Q: What does r2SCAN+rVV10 with HSE06 band edges give for F on Te's site in SrCaTeSe (R3m) (in the growth that favours it most)?
A: The E$_{form}$ (E$_{F}$ at midgap) is 0.02 eV.